Sn2SSeTe2 (space group P3m1) by rVV10 → density of states within about 0.2 eV of the Fermi energy 0.460 states/eV per atom, G_H 8.65 GPa, VRH Young's modulus 23.46 GPa, elastic constant C11 57.03 GPa, elastic constant C12 24.44 GPa, elastic constant C13 24.39 GPa